First-principles data

| Compound | Space group | Method | Result |
|---|---|---|---|
| Ga2TeSeS | Cc | r²SCAN+rVV10 | rms vibrational amplitude of Ga in the a direction at 298 K 0.111 Å; rms displacement of Ga along the b axis at 298 K 0.114 Å; rms displacement of Ga along c at 298 K 0.106 Å; rms vibrational amplitude of Te in the a direction at 298 K 0.112 Å; rms displacement of Te along the b axis at 298 K 0.108 Å; rms displacement of Te along c at 298 K 0.100 Å |
| BiCrSbO6 | P42nm | r²SCAN+U | rms displacement of O along c at 298 K 0.071 Å; 298 K rms displacement ⟨u_⊥c²⟩^(1/2) of oxygen atoms 0.089 Å |
| PSe | C2/m | r²SCAN+rVV10 | rms vibrational amplitude of P in the a direction at 298 K 0.146 Å; rms displacement of P along the b axis at 298 K 0.104 Å; rms displacement of P along c at 298 K 0.138 Å; rms vibrational amplitude of Se in the a direction at 298 K 0.151 Å; rms displacement of Se along the b axis at 298 K 0.097 Å; rms displacement of Se along c at 298 K 0.188 Å |
| Ca2N2S | C2/c | r²SCAN | rms vibrational amplitude of S in the a direction at 298 K 0.089 Å; rms displacement of S along the b axis at 298 K 0.088 Å; rms displacement of S along c at 298 K 0.090 Å |
| CuGa2AsS2 | I-4m2 | r²SCAN | rms displacement of Cu along c at 298 K 0.124 Å; 298 K rms displacement ⟨u_⊥c²⟩^(1/2) of copper atoms 0.121 Å; rms displacement of Ga along c at 298 K 0.095 Å; 298 K rms displacement ⟨u_⊥c²⟩^(1/2) of gallium atoms 0.093 Å; rms displacement of As along c at 298 K 0.088 Å; 298 K rms displacement ⟨u_⊥c²⟩^(1/2) of arsenic atoms 0.089 Å |
| BaTiIrO6 | P312 | r²SCAN | rms displacement of Ba along c at 298 K 0.081 Å; 298 K rms displacement ⟨u_⊥c²⟩^(1/2) of barium atoms 0.112 Å; rms displacement of Ti along c at 298 K 0.119 Å; 298 K rms displacement ⟨u_⊥c²⟩^(1/2) of titanium atoms 0.079 Å; rms displacement of Ir along c at 298 K 0.090 Å; 298 K rms displacement ⟨u_⊥c²⟩^(1/2) of iridium atoms 0.070 Å |
| Cr(SO4)F | C2/c | r²SCAN+U | rms vibrational amplitude of O in the a direction at 298 K 0.104 Å; rms displacement of O along the b axis at 298 K 0.088 Å; rms displacement of O along c at 298 K 0.102 Å; rms vibrational amplitude of F in the a direction at 298 K 0.111 Å; rms displacement of F along the b axis at 298 K 0.098 Å; rms displacement of F along c at 298 K 0.111 Å |
| AgAlTeSe | I212121 | r²SCAN+rVV10 | rms vibrational amplitude of Te in the a direction at 298 K 0.119 Å; rms displacement of Te along the b axis at 298 K 0.127 Å; rms displacement of Te along c at 298 K 0.132 Å; rms vibrational amplitude of Se in the a direction at 298 K 0.125 Å; rms displacement of Se along the b axis at 298 K 0.121 Å; rms displacement of Se along c at 298 K 0.137 Å |
| CdBeTe2 | Cm | r²SCAN+rVV10 | rms vibrational amplitude of Cd in the a direction at 298 K 0.136 Å; rms displacement of Cd along the b axis at 298 K 0.139 Å; rms displacement of Cd along c at 298 K 0.123 Å; rms vibrational amplitude of Be in the a direction at 298 K 0.113 Å; rms displacement of Be along the b axis at 298 K 0.120 Å; rms displacement of Be along c at 298 K 0.118 Å |
| CsReF6 | R-3 | r²SCAN | rms displacement of Cs along c at 298 K 0.187 Å; 298 K rms displacement ⟨u_⊥c²⟩^(1/2) of cesium atoms 0.174 Å; rms displacement of Re along c at 298 K 0.174 Å; 298 K rms displacement ⟨u_⊥c²⟩^(1/2) of rhenium atoms 0.145 Å; rms displacement of F along c at 298 K 0.235 Å; 298 K rms displacement ⟨u_⊥c²⟩^(1/2) of fluorine atoms 0.202 Å |
| Tl3PO4 | P63 | r²SCAN | rms displacement of Tl along c at 298 K 0.158 Å; 298 K rms displacement ⟨u_⊥c²⟩^(1/2) of thallium atoms 0.150 Å; rms displacement of P along c at 298 K 0.110 Å; 298 K rms displacement ⟨u_⊥c²⟩^(1/2) of phosphorus atoms 0.125 Å; rms displacement of O along c at 298 K 0.149 Å; 298 K rms displacement ⟨u_⊥c²⟩^(1/2) of oxygen atoms 0.161 Å |
| BaMoSbO6 | P312 | r²SCAN+U | rms displacement of Ba along c at 298 K 0.085 Å; 298 K rms displacement ⟨u_⊥c²⟩^(1/2) of barium atoms 0.114 Å; rms displacement of Mo along c at 298 K 0.091 Å; 298 K rms displacement ⟨u_⊥c²⟩^(1/2) of molybdenum atoms 0.068 Å; rms displacement of Sb along c at 298 K 0.090 Å; 298 K rms displacement ⟨u_⊥c²⟩^(1/2) of antimony atoms 0.068 Å |
| GeS | P21/m | r²SCAN+rVV10 | rms vibrational amplitude of Ge in the a direction at 298 K 0.099 Å; rms vibrational amplitude of S in the a direction at 298 K 0.117 Å; rms displacement of S along c at 298 K 0.106 Å |
| Cu2Ga2Te3S | C2 | r²SCAN+rVV10 | rms vibrational amplitude of Cu in the a direction at 298 K 0.123 Å; rms displacement of Cu along the b axis at 298 K 0.121 Å; rms displacement of Cu along c at 298 K 0.125 Å; rms vibrational amplitude of Ga in the a direction at 298 K 0.100 Å; rms displacement of Ga along the b axis at 298 K 0.104 Å; rms displacement of Ga along c at 298 K 0.103 Å |
| CuInGeSe4 | I-4 | r²SCAN+rVV10 | rms displacement of Se along c at 298 K 0.113 Å; 298 K rms displacement ⟨u_⊥c²⟩^(1/2) of selenium atoms 0.109 Å |
| Mg2Zn3SeS4 | I-4m2 | r²SCAN | rms displacement of Mg along c at 298 K 0.112 Å; 298 K rms displacement ⟨u_⊥c²⟩^(1/2) of magnesium atoms 0.115 Å; rms displacement of Zn along c at 298 K 0.111 Å; 298 K rms displacement ⟨u_⊥c²⟩^(1/2) of zinc atoms 0.106 Å; rms displacement of Se along c at 298 K 0.103 Å; 298 K rms displacement ⟨u_⊥c²⟩^(1/2) of selenium atoms 0.114 Å |
| Al(SeO4)F | C2/c | r²SCAN | rms vibrational amplitude of Al in the a direction at 298 K 0.075 Å; rms displacement of Al along the b axis at 298 K 0.074 Å; rms displacement of Al along c at 298 K 0.064 Å; rms vibrational amplitude of Se in the a direction at 298 K 0.065 Å; rms displacement of Se along the b axis at 298 K 0.064 Å; rms displacement of Se along c at 298 K 0.070 Å |
| Ca2W3O8 | Cm | r²SCAN+U | rms vibrational amplitude of Ca in the a direction at 298 K 0.071 Å; rms displacement of Ca along the b axis at 298 K 0.077 Å; rms displacement of Ca along c at 298 K 0.078 Å; rms vibrational amplitude of W in the a direction at 298 K 0.057 Å; rms displacement of W along the b axis at 298 K 0.054 Å; rms displacement of W along c at 298 K 0.051 Å |
| Al3AsTe3 | Cm | r²SCAN+rVV10 | rms vibrational amplitude of Al in the a direction at 298 K 0.105 Å; rms displacement of Al along the b axis at 298 K 0.107 Å; rms displacement of Al along c at 298 K 0.107 Å; rms vibrational amplitude of As in the a direction at 298 K 0.094 Å; rms displacement of As along the b axis at 298 K 0.097 Å; rms displacement of As along c at 298 K 0.097 Å |
| RbV(HPO3)2 | Cmc21 | r²SCAN+U | rms vibrational amplitude of H in the a direction at 298 K 0.173 Å; rms displacement of H along the b axis at 298 K 0.175 Å; rms displacement of H along c at 298 K 0.124 Å; rms vibrational amplitude of P in the a direction at 298 K 0.075 Å; rms displacement of P along the b axis at 298 K 0.076 Å; rms displacement of P along c at 298 K 0.095 Å |
| CsPt(SO4)2 | P-1 | r²SCAN | rms vibrational amplitude of S in the a direction at 298 K 0.107 Å; rms displacement of S along the b axis at 298 K 0.130 Å; rms displacement of S along c at 298 K 0.108 Å; rms vibrational amplitude of O in the a direction at 298 K 0.132 Å; rms displacement of O along the b axis at 298 K 0.150 Å; rms displacement of O along c at 298 K 0.137 Å |
| ScTi2VO6 | P1 | r²SCAN+U | rms vibrational amplitude of V in the a direction at 298 K 0.064 Å; rms displacement of V along the b axis at 298 K 0.063 Å; rms displacement of V along c at 298 K 0.063 Å; rms vibrational amplitude of O in the a direction at 298 K 0.072 Å; rms displacement of O along the b axis at 298 K 0.071 Å; rms displacement of O along c at 298 K 0.074 Å |
| Cu2InAlSeS3 | P1 | r²SCAN | rms vibrational amplitude of Cu in the a direction at 298 K 0.128 Å; rms displacement of Cu along the b axis at 298 K 0.131 Å; rms displacement of Cu along c at 298 K 0.127 Å; rms vibrational amplitude of In in the a direction at 298 K 0.103 Å; rms displacement of In along the b axis at 298 K 0.102 Å; rms displacement of In along c at 298 K 0.102 Å |
| SrAg2SnSe4 | I222 | r²SCAN+rVV10 | rms vibrational amplitude of Ag in the a direction at 298 K 0.142 Å; rms displacement of Ag along the b axis at 298 K 0.174 Å; rms displacement of Ag along c at 298 K 0.200 Å; rms vibrational amplitude of Sr in the a direction at 298 K 0.158 Å; rms displacement of Sr along the b axis at 298 K 0.151 Å; rms displacement of Sr along c at 298 K 0.117 Å |
| CaMnTeO6 | P312 | r²SCAN+U | rms displacement of Ca along c at 298 K 0.074 Å; 298 K rms displacement ⟨u_⊥c²⟩^(1/2) of calcium atoms 0.086 Å; rms displacement of Mn along c at 298 K 0.073 Å; 298 K rms displacement ⟨u_⊥c²⟩^(1/2) of manganese atoms 0.057 Å; rms displacement of Te along c at 298 K 0.069 Å; 298 K rms displacement ⟨u_⊥c²⟩^(1/2) of tellurium atoms 0.055 Å |
| Cu2CdSnSe2S2 | Fmm2 | r²SCAN | rms vibrational amplitude of Cu in the a direction at 298 K 0.131 Å; rms displacement of Cu along the b axis at 298 K 0.142 Å; rms displacement of Cu along c at 298 K 0.144 Å; rms vibrational amplitude of Cd in the a direction at 298 K 0.127 Å; rms displacement of Cd along the b axis at 298 K 0.125 Å; rms displacement of Cd along c at 298 K 0.132 Å |
| BaAg2SnS4 | I222 | r²SCAN | rms vibrational amplitude of Sn in the a direction at 298 K 0.099 Å; rms displacement of Sn along the b axis at 298 K 0.109 Å; rms displacement of Sn along c at 298 K 0.108 Å; rms vibrational amplitude of S in the a direction at 298 K 0.112 Å; rms displacement of S along the b axis at 298 K 0.117 Å; rms displacement of S along c at 298 K 0.127 Å |
| LaAgMo2O8 | I-4 | r²SCAN | rms displacement of O along c at 298 K 0.111 Å; 298 K rms displacement ⟨u_⊥c²⟩^(1/2) of oxygen atoms 0.109 Å |
| AgGaSeS | Cc | r²SCAN | rms vibrational amplitude of Ag in the a direction at 298 K 0.169 Å; rms displacement of Ag along the b axis at 298 K 0.169 Å; rms displacement of Ag along c at 298 K 0.173 Å; rms vibrational amplitude of Ga in the a direction at 298 K 0.109 Å; rms displacement of Ga along the b axis at 298 K 0.109 Å; rms displacement of Ga along c at 298 K 0.106 Å |
| ScGa3N4 | Cm | r²SCAN | rms vibrational amplitude of Sc in the a direction at 298 K 0.068 Å; rms displacement of Sc along the b axis at 298 K 0.062 Å; rms displacement of Sc along c at 298 K 0.063 Å; rms vibrational amplitude of Ga in the a direction at 298 K 0.063 Å; rms displacement of Ga along the b axis at 298 K 0.062 Å; rms displacement of Ga along c at 298 K 0.062 Å |
| Mn3PdO8 | R-3m | r²SCAN+U+rVV10 | rms displacement of Mn along c at 298 K 0.087 Å; 298 K rms displacement ⟨u_⊥c²⟩^(1/2) of manganese atoms 0.054 Å; rms displacement of Pd along c at 298 K 0.081 Å; 298 K rms displacement ⟨u_⊥c²⟩^(1/2) of palladium atoms 0.051 Å; rms displacement of O along c at 298 K 0.087 Å; 298 K rms displacement ⟨u_⊥c²⟩^(1/2) of oxygen atoms 0.069 Å |
| Ag3MnF7 | Cm | r²SCAN+U | rms vibrational amplitude of F in the a direction at 298 K 0.145 Å; rms displacement of F along the b axis at 298 K 0.147 Å; rms displacement of F along c at 298 K 0.163 Å |